First-principles data

compound; space group; functional; formation energy from the elements [eV per atom]
KAuSe; Cmcm; DFT-PBEsol; -0.67
ordered Sr0.5Ca0.5ScSbO; #25; rVV10; -2.10
MgAu2ZnIn; #156; r²SCAN+SOC; -0.39
InGa4N3As2; #160; DFT (LDA); -0.23